CrNbN2 (P4/mmm), spins alternating (100) planes
functional: PBEsol
cell volume per atom: 9.6 A^3/atom